DFT results

Ga5Al (I4/mcm)
functional: r2SCAN meta-GGA
optical reflectivity R at 450 nm: 88 %
optical reflectivity R at 550 nm: 87 %
optical reflectivity R at 633 nm: 87 %
optical reflectivity R at 650 nm: 88 %

Ca2Zn7In (P-4m2)
functional: r2SCAN meta-GGA
optical reflectivity R at 450 nm: 54 %
optical reflectivity R at 550 nm: 69 %
optical reflectivity R at 633 nm: 70 %
optical reflectivity R at 650 nm: 72 %

CaPd2 (P63/mmc)
functional: r2SCAN meta-GGA
optical reflectivity R at 450 nm: 53 %
optical reflectivity R at 550 nm: 52 %
optical reflectivity R at 633 nm: 51 %
optical reflectivity R at 650 nm: 53 %

L12 MnPt3 (Pm-3m)
functional: r2SCAN meta-GGA
optical reflectivity R at 450 nm: 63 %
optical reflectivity R at 550 nm: 55 %
optical reflectivity R at 633 nm: 58 %
optical reflectivity R at 650 nm: 60 %